Simulation summary

Formula	Space group	Case	Theory	Remark	Result
hydroxylated monoclinic HfO2(-111), with 2.3 terminal OH and 2.3 bridging OH per nm²	-	band of the Hf-O stretch of OH bonded to two Hf (mixed with the skeletal bend at Hf bonded to three Cl and three O; one mode per cell) at the reacting site before the step O-H* + O-HfCl3* → (O)2HfCl2* + HCl (earlier: HfCl4 binds at O-H and loses Cl as HCl), 1.3 nm² cell	r2SCAN+rVV10	-	mean length of the bonds involved in the stretch 2.146 Å; Cartesian IFC between the bonded atoms in the bond direction 6.4 eV/Å²
a Si dangling bond (backed by three C) with added NH2 near the interface of SiO2 on the polar faces of 4H-SiC	-	0.8 Å into the 4H-SiC from interface 1, the Si face, (0001), of 4H-SiC against SiO2	HISS	one site in one model; the site was built around H, so may be tight; a lower structure may be missing; the passivant also bonds to other atoms; not checked against measurements	passivation reaction energy (negative if exothermic) exchanging atoms with N2 molecules and H2 molecules (Fermi level at mid-gap of 4H-SiC) -1.96 eV; passivation reaction energy (negative if exothermic) from NH3, releasing 1/2 H2 (Fermi level at mid-gap of 4H-SiC) -0.74 eV
alpha-quartz SiO$_2$	-	Zr on the Si site (Zr$_{\mathrm{Si}}$), charge -1, spin 1/2, about C2 symmetry, nucleus: O with 2 Si at 1.60 to 1.63 Å, 3.56 Å from the atom with the most spin, mean of 2 alike	PBEsol on HSE06 geometries	a lower, rearranged state exists	¹⁷O hyperfine coupling (A$_{xx}$ + A$_{yy}$ + A$_{zz}$)/3 -27.2 MHz; ¹⁷O anisotropic hfi parameter (A∥ − a)/2 -0.64 MHz; e²qQ/h for ¹⁷O -5.21 MHz; integrated spin magnetization in the atom's Voronoi volume 0.029 electrons
dissociative attachment process e + LaCl$_2$I → I⁻ + LaCl$_2$ in the gas phase	-	-	CCSD(T)//ωB97X-D3(BJ)	not checked against measurements	thermochemical threshold E$_{th}$(0 K) 0.87 eV
Zr2TlC	P63/mmc	r2SCAN structure	HSE06	-	ballistic conductance per unit area across the (0001) plane 0.136 ×10¹⁵ S/m²; ballistic conductance per unit area across the (10$\bar{1}$0) plane 0.413 ×10¹⁵ S/m²; ballistic conductance per unit area across the (11$\bar{2}$0) plane 0.395 ×10¹⁵ S/m²; ballistic conductance per unit area across the (10$\bar{1}$1) plane 0.407 ×10¹⁵ S/m²
NbReSi	Ima2	r2SCAN structure, axes c < a < b	PBEsol + Boltzmann transport with a constant mean free path	the same calculation in r2SCAN missed its lab check; the mean Hall coefficient's sign depends on the scattering that is assumed	low-field ordinary Hall constant at 295 K for a field applied along the a direction (positive if hole-like) 10.9 ×10⁻¹⁰ m³/C; low-field ordinary Hall constant at 295 K for a field applied along the b direction (positive if hole-like) -8.68 ×10⁻¹⁰ m³/C; low-field ordinary R$_H$ (295 K, H ∥ c) 4.86 ×10⁻¹⁰ m³/C; direction-averaged ordinary low-field Hall coefficient R$_H$ at 295 K (negative for electrons) 2.36 ×10⁻¹⁰ m³/C
monolayer of MoS2, with one top S in 16 missing	-	recoil ejection of S from the surface, PKA: outermost S with 3 S–Mo bonds to the surface, direction: outward normal, cell: 1.40 nm², temperature: 0 K	RPBE on r2SCAN geometries	not checked against measurements	energy required to fully detach neutral S without re-optimisation of any atomic positions 5.44 eV
formation of the F⁺ fragment ion from gaseous SnF$_2$(NH$_2$)$_2$⁺ by neutral loss of SnF(NH$_2$)$_2$	-	-	ωB97M-V//ωB97X-D3(BJ)	not checked against measurements	ΔE of dissociation at 0 K 12.62 eV
slab of Si(110) whose top-layer atoms are each capped with one H	-	etch step (*Si)(*SiH)2SiF + F2(g) → (*Si)(*SiH)SiF2 + *SiHF (F2 breaking the Si-Si chain bond), cell area 1.25 nm²	HSE06-D3(BJ)//r2SCAN+rVV10	not checked against measurements; the molecule's second half may instead land elsewhere or escape	energy of reaction (infinitely separated reactants to product) -6.82 eV
deprotonation of [AuCl(H$_2$O)$_3$]²⁺ in water to give [AuCl(OH)(H$_2$O)$_2$]⁺ and H⁺	-	-	ωB97M-V/SMD//B3LYP-D4 with 12 explicit outer waters	this method missed its lab check; the method's mean absolute error on like measurements is 1.6 log units	acid dissociation constant (pKa) at 25 °C -3.4; Δ$_r$G° at 25 °C -19.3 kJ/mol
MnP-type NiSi	-	vacant Si site (Va$_{\mathrm{Si}}$)	RPBE	not checked against measurements	lowest eigenvalue of the elastic dipole tensor (positive for lattice expansion) -8.6 eV; intermediate eigenvalue of the elastic dipole tensor (positive for lattice expansion) -5.7 eV; largest principal value of the elastic dipole tensor (positive for lattice expansion) -0.5 eV
HfSiO$_4$	I4$_1$/amd, #141	Ge on the Hf site (Ge$_{\mathrm{Hf}}$)	HSE06	the carriers may be the host's own; a charge may not be stable; the host's gap may be too narrow	(2+/0) defect level above the top of the valence band 0.65 eV; (2+/0) defect level below the bottom of the conduction band 6.57 eV
two-atom system of uncharged N and Tc in free space	-	lowest potential curve found, separated-atom asymptote set to zero	scalar-relativistic Hartree-Fock	not checked against measurements	interatomic potential at 0.15 Å 9899.7 eV; interatomic potential at 0.2 Å 5839.5 eV; interatomic potential at 0.25 Å 3691.4 eV; interatomic potential at 0.3 Å 2418.3 eV; interatomic potential at 0.35 Å 1642.0 eV; interatomic potential at 0.4 Å 1154.9 eV
wurtzite AlN	-	native N interstitial (N$_{\mathrm{i}}$), charge +1, spin 1, about Cs symmetry, nucleus: Al with 4 N at 1.86 to 1.90 Å, 4.43 Å from the atom with the most spin, mean of 2 alike	HSE06	-	aluminum-27 nuclear quadrupole coupling eQV_zz/h -2.63 MHz; asymmetry of the EFG tensor 0.88; integrated spin magnetization in the atom's Voronoi volume 0.003 electrons; integrated s spin density inside the atomic PAW sphere 0.001 electrons; local p-channel spin population (PAW-sphere projection) 0.002 electrons; d-projected spin magnetization within the atom's PAW sphere 0.001 electrons
otherwise hydrogen-covered 4H-SiC(0001)	-	reaction SiH2Cl2(g) → SiH2Cl* + Cl* (dissociative adsorption) at two neighbouring top atoms (bare Si and bare Si), 0.98 nm² supercell	rev-vdW-DF2//r2SCAN+rVV10	not checked against measurements; its electronic state is in doubt	E$_{ads}$ before reaction (negative = bound) -0.31 eV; E$_{rxn}$ (product vs. separated reactants) -3.04 eV
additional O atom in a-Ta$_2$N	-	one structural model, bottleneck (highest saddle) of the easiest percolating pathway, distances to Ta: 1.95, 2.00, 2.00 Å, zero-point energy neglected	r2SCAN	not checked against measurements; the glass itself settled at a site, which makes this unsure; a most stable site has a host atom moved to another place, and a lower one may have been missed; for H in metallic glasses such barriers are mostly above the measured ones; a learned potential made the glass	activation energy for diffusion 2.23 eV
gaseous POCl2	-	name: dichlorooxophosphorus	ωB97M-V without VV10//ωB97X-D3(BJ)	-	total dipole moment 2.10 D
zinc-blende ZnS(110), with one H2S for each top Zn, a third of them split into SH and H	-	etch step *Zn + *SH + HBr(g) → *Zn-Br + H2S(g) (HBr turning SH into H2S), 1.22 nm² supercell	rev-vdW-DF2//r2SCAN+rVV10	not checked against measurements; a barrierless path may exist; the reference surface relaxed to a lower form; the saddle covers only part of the step	barrier height above an intermediate 0.38 eV; transition state energy with respect to the separated reactants -0.09 eV
an isolated pair of neutral Cr and Sr atoms	-	lowest electronic state found, relative to the separate atoms	scalar-relativistic LDA	not checked against measurements	interatomic potential at 0.6 Å 863.6 eV; interatomic potential at 0.7 Å 513.1 eV; interatomic potential at 0.8 Å 305.3 eV; interatomic potential at 0.9 Å 183.8 eV; interatomic potential at 1 Å 115.7 eV; interatomic potential at 1.1 Å 72.98 eV
zincblende GaAs	-	Sb on the Ga site (Sb$_{\mathrm{Ga}}$), charge +2, atom: As with 3 Ga at 2.50 Å and 1 Sb at 2.62 Å, 2.6 Å from the defect	r2SCAN	-	As Bader charge q (ground state) -0.54 e; shift in the QTAIM atomic charge of As from its value in the defect-free crystal 0.13 e
a-InZnO (In:Zn = 2:1)	-	In atom (neighbours O at 2.06, 2.08, 2.10, 2.19 and 2.23 Å; nearest metal Zn at 3.20 Å; 4.65 Å from the defect) at an O vacancy (charge +1; the missing O was bonded to 1 In and 3 Zn; nearest metals Zn at 1.9 Å, Zn at 2.4 Å, In at 2.4 Å, Zn at 2.5 Å and In at 3.3 Å)	HSE06 on r2SCAN geometries	not checked against measurements; a learned potential made the glass; this method's Ga and In couplings were 30 to 70% too small in two measured radicals; the isotropic part lacks core polarization; this form is never the stable one in HSE06	isotropic ¹¹⁵In HFCC -28.7 MHz; principal hyperfine parameter A$_{ii}$ of ¹¹⁵In (smallest in magnitude) -28.3 MHz; principal value of A(¹¹⁵In) with the second-largest magnitude -28.6 MHz; ¹¹⁵In hyperfine interaction along the principal axis of strongest coupling -29.2 MHz
a-Si$_3$N$_4$ with 4.3 NH$_2$/nm² and 4.3 NH/nm²	-	1,3-diisopropylimidazol-2-ylidene adsorbed, surface cell area 2.33 nm²	transition-state theory on HSE06-D3(BJ)//r2SCAN+rVV10	not checked against measurements; one patch of a glass that a learned potential made; the slab has a lower form	Arrhenius parameter E$_a$ of molecular desorption at 250 °C 1.10 eV; decadic logarithm of the molecular desorption rate constant in s⁻¹ at 150 °C 4.5; decadic logarithm of the molecular desorption rate constant in s⁻¹ at 250 °C 7.0; decadic logarithm of the molecular desorption rate constant in s⁻¹ at 350 °C 8.7; decadic logarithm of the molecular desorption rate constant in s⁻¹ at 450 °C 9.9
Al(acac) adsorbed on Al-terminated θ-CuAl2(001) precovered with 10.9 O per nm²	-	1.46 nm² cell, acac: acetylacetonate	rev-vdW-DF2	the surface itself rearranges; the layer rearranges into a lower form than its reference; may include a further rebuilding of the surface	shortest Al_ads–Al_surf distance 2.62 Å; maximum C–C bond distance in the adsorbate 1.49 Å; intra-adsorbate Al–O bond length 1.78 Å; intra-adsorbate C–O bond length 1.31 Å
amorphous In-Ga-Zn oxide (In:Ga:Zn = 1:3:2)	-	Zn atom (bonded to 3 O; to 4 O without the defect; 1.45 Å from the defect) at an O vacancy (charge 0; the missing O was bonded to 1 In, 1 Ga and 2 Zn; nearest metals Ga at 1.4 Å, Zn at 1.4 Å, In at 2.5 Å, Zn at 2.7 Å and Zn at 3.4 Å)	HSE06 on r2SCAN geometries	such values missed their lab check; a learned potential made the glass	⁶⁷Zn NQCC (C_Q) 12.7 MHz
Mo(110) with half a monolayer of O adsorbed at three-fold hollows in a (2×1) pattern	-	Hf atom (bonded to 12 C) of intact adsorbed HfCp2Me2, coverage 0.89 × 10¹⁴ cm⁻²	PBEsol ΔSCF on r2SCAN+rVV10 geometries	not checked against measurements; at best metastable, as a reacted form is lower; less sure for a transition metal in a compound	core-level Hf 4f7/2 binding-energy shift (relative to Hf bonded to 12 C in gaseous HfCp2Me2, after adding the adsorbate-free surface's work function) 0.00 eV
P21/c monoclinic phase of Hf$_{0.5}$Zr$_{0.5}$O$_2$ with La dopants at 18.8% of cation sites and charge-neutralizing O vacancies at 4.69% of sites	-	fully relaxed Hf$_{13}$Zr$_{13}$La$_6$O$_{61}$ supercell, one special quasi-random structure	HSE06 on r2SCAN+rVV10 geometries	not checked against measurements; the polar phase is strongly distorted	energy referenced to the polar Pca21 structure -0.4 meV per formula unit
one Hf atom on a freestanding ML h-BN membrane with a double-vacancy (DV) defect	-	-	rev-vdW-DF2 on r2SCAN+rVV10 geometries	not checked against measurements; leaving the opening costs more	penetration barrier through the sheet from the landing site 1.16 eV
gaseous AlCpH⁺	-	singlet, cation of: (cyclopentadienyl)hydridoaluminium	ωB97X-D3(BJ)	-	net Hirshfeld charge on the Al atom 0.69 e; Hirshfeld charge of the cyclopentadienyl ligand 0.37 e; partial charge (Hirshfeld) of the lone H on central Al -0.06 e
an isolated pair of neutral Cl and I atoms	-	lowest electronic state found, head-on collision, by centre-of-mass energy	scalar-relativistic LDA	not checked against measurements	turning-point distance for a collision energy of 1 eV 1.815 Å; turning-point distance for a collision energy of 3 eV 1.746 Å; turning-point distance for a collision energy of 10 eV 1.600 Å; turning-point distance for a collision energy of 30 eV 1.399 Å; turning-point distance for a collision energy of 100 eV 1.121 Å; turning-point distance for a collision energy of 300 eV 0.843 Å
one Ru atom on free-standing monolayer 1H-MoSe2 with one Se vacancy in the upper face	-	at the transition state for passing through	r2SCAN+rVV10	-	E$_{def}$(sheet) 4.89 eV
non-crystalline InGaZnO$_4$ carrying 6.9 OH per nm² of surface	-	Cl atom (bonded to In of the surface; accepting an H bond from O) of reacted HCl (split into Cl (on In) and H (on O)), coverage 0.86 × 10¹⁴ cm⁻²	r2SCAN ΔSCF on r2SCAN+rVV10 geometries	its lab check passed, but had no case like this; one small patch, and a learned potential made the glass; the surface is metastable, as it has a lower form; other products may be lower	Cl 2p3/2 XPS binding energy referred to the vacuum level of the surface before adsorption and calibrated to a single measured peak 203.46 eV
tungstenite (WS$_2$)	P6$_3$/mmc, #194	Co in an interstitial position (Co$_{\mathrm{i}}$), μ$_i$ = μ$_i$(pure element) for every species	r2SCAN+rVV10 with HSE06 band edges	a lower state may be missing; not checked against measurements	midgap formation energy 1.54 eV; favoured charge state with the Fermi energy at the middle of the band gap 0.00 e